Calculated properties

[r2SCAN+rVV10] a single Pt adatom on Cu(100): shortest distance to an Cu atom at the most stable adsorption site = 2.44 Å, adatom height at the lowest-energy site, relative to the outermost atom of the clean surface = 1.64 Å, Bader charge at the lowest-energy site = -0.56 e, Hirshfeld spin moment (absolute value) of the adsorbed atom at its global-minimum adsorption site = 0.00 μ_B